DFT results

At the DD-r2SCAN level, Ca on Ga's site next to a vacancy of Ga in beta-Ga2O3 in C2/m (on the Ga site with 4 O neighbours at a mean 1.84 Å and the Ga site with 6 O neighbours at a mean 2.00 Å, net spin 1 μB at charge -1 and 0 μB at charge -2) (remark: one charge is never the lowest (negative U)) shows a configuration coordinate displacement ΔQ for the -1/-2 transition of 3.73 amu^½ Å and a maximum atomic displacement between charge states -1 and -2 of 0.42 Å.
At the HSE level, substitutional Zr on an Al site near the amorphous ZrO2/amorphous Al2O3 interface (z = 1.0 Å into a-Al2O3 (z = 0 at interface 1), bonding neighbors: 5 O) (remark: one site in one model; the glass itself may hold the carrier; not converged with the cell's size; this method missed its lab check; includes rebonding) shows a configuration coordinate displacement ΔQ for the +1/-1 transition of 10.2 amu^½ Å.
At the DD-r2SCAN level, a fluorine interstitial defect adjacent to a carbon-for-silicon substitution (F_i–C_Si) in quartz (silica) in P3_221 (total magnetic moment 0 μB for q = +1 and 1 μB for q = 0) (remark: the same atoms are lower as another defect; it has rearranged away from the named sites) shows a configuration coordinate displacement ΔQ for the +1/0 transition of 11.81 amu^½ Å and a maximum atomic displacement between charge states +1 and 0 of 1.52 Å.
At the HSE level, a missing nitrogen atom adjacent to an iron-for-gallium substitution (VN–FeGa) in gallium nitride (total magnetic moment 5 μB for q = +1 and 4 μB for q = 0) shows a configuration coordinate displacement ΔQ for the +1/0 transition of 1.61 amu^½ Å and a maximum atomic displacement between charge states +1 and 0 of 0.13 Å.
According to HSE, interstitial O near the interface of SiO2 on Si(001) (0.4 Å into the Si from interface 1, bonded to 2 Si at charge +2, bonded to 2 Si at charge -2) (remark: one site in one model; one charge is only metastable; includes a wider rearrangement of the stack; the defect moves or rebonds away from this site; its depth differs with its charge; this method missed its lab check; includes rebonding) has a configuration coordinate displacement ΔQ for the +2/0 transition of 16.4 amu^½ Å.
According to HISS, Zn on Y's site in cubic Y2O3 in Ia-3 (on the Y site with 6 O neighbours at a mean 2.28 Å, net spin 2 μB at charge +1 and 1 μB at charge 0) (remark: the same atoms are lower as another defect) has a configuration coordinate displacement ΔQ for the +1/0 transition of 2.89 amu^½ Å and a maximum atomic displacement between charge states +1 and 0 of 0.18 Å.
At the HSE level, a nitrogen interstitial defect adjacent to a titanium-for-hafnium substitution (N_i–Ti_Hf) in monoclinic hafnium oxide in P2_1/c (spin magnetic moments of 1 and 0 μB in charge states -2 and -3, respectively, metastable in charge state -2) (remark: one charge is never the lowest (negative U); the same atoms are lower as another defect) shows a configuration coordinate displacement ΔQ for the -2/-3 transition of 5.70 amu^½ Å and a maximum atomic displacement between charge states -2 and -3 of 0.39 Å.
According to HSE, As on O's site in alpha-Al2O3 in R-3c (net spin 1 μB at charge +4 and 0 μB at charge +3) (remark: it has rearranged away from the named sites; an unsure charge correction) has a configuration coordinate displacement ΔQ for the +4/+3 transition of 2.28 amu^½ Å and a maximum atomic displacement between charge states +4 and +3 of 0.29 Å.
According to HSE, a missing indium atom adjacent to a nitrogen-for-oxygen substitution (VIn–NO) in bixbyite indium oxide (6-fold O-coordinated In site, mean distance 2.19 Å, total magnetic moment 0 μB for q = +2 and 1 μB for q = +1) (remark: it has rearranged away from the named sites; one charge is never the lowest (negative U)) has a configuration coordinate displacement ΔQ for the +2/+1 transition of 3.04 amu^½ Å and a maximum atomic displacement between charge states +2 and +1 of 0.25 Å.
According to DD-r2SCAN, a palladium-for-magnesium substitution (PdMg) in magnesium oxide (total magnetic moment 0 μB for q = +2 and 1 μB for q = +1) has a configuration coordinate displacement ΔQ for the +2/+1 transition of 1.50 amu^½ Å and a maximum atomic displacement between charge states +2 and +1 of 0.21 Å.
At the r²SCAN level, a silver-for-titanium substitution (AgTi) in tetragonal strontium titanate in I4/mcm (total magnetic moment 1 μB for q = 0 and 2 μB for q = -1) (remark: one charge is never the lowest (negative U); depends on the cell's size; may include a distortion of the host itself) shows a configuration coordinate displacement ΔQ for the 0/-1 transition of 1.91 amu^½ Å and a maximum atomic displacement between charge states 0 and -1 of 0.12 Å.
At the HISS level, a missing aluminum atom adjacent to a calcium-for-aluminum substitution (VAl–CaAl) in aluminum nitride (total magnetic moment 0 μB for q = 0 and 1 μB for q = -1) shows a configuration coordinate displacement ΔQ for the 0/-1 transition of 1.53 amu^½ Å and a maximum atomic displacement between charge states 0 and -1 of 0.14 Å.
At the HSE06+D3(BJ) level, interstitial oxygen near the interface between amorphous HfO2 and monolayer MoS2 (inside the amorphous HfO2 film, 3.7 Å off interface 2, +1 state bonded to 1 hafnium and 1 oxygen, -2 state bonded to 3 hafnium) (remark: one site in one model; the defect moves or rebonds away from this site; its depth differs with its charge; this method missed its lab check; includes rebonding) shows a configuration coordinate displacement ΔQ for the 0/-2 transition of 24.5 amu^½ Å.
At the HISS level, a bismuth-for-hafnium substitution (BiHf) in tetragonal hafnium silicate in I4_1/amd (total magnetic moment 0 μB for q = +1 and 1 μB for q = 0) shows a configuration coordinate displacement ΔQ for the +1/0 transition of 1.59 amu^½ Å and a maximum atomic displacement between charge states +1 and 0 of 0.10 Å.
According to HSE, a carbon-for-oxygen substitution (CO) in hexagonal lanthanum oxide in P-3m1 (spin magnetic moments of 1 and 2 μB in charge states +3 and +2, respectively, metastable in charge state +2) (remark: one charge is never the lowest (negative U)) has a configuration coordinate displacement ΔQ for the +3/+2 transition of 4.70 amu^½ Å and a maximum atomic displacement between charge states +3 and +2 of 0.32 Å.
According to HISS, C on O's site in rutile SnO2 in P42/mnm (net spin 0 μB at charge +4 and 1 μB at charge +3, in a metastable form at charge +3) (remark: it has rearranged away from the named sites; one charge is never the lowest (negative U); the same atoms are lower as another defect; an unsure charge correction) has a configuration coordinate displacement ΔQ for the +4/+3 transition of 3.34 amu^½ Å and a maximum atomic displacement between charge states +4 and +3 of 0.22 Å.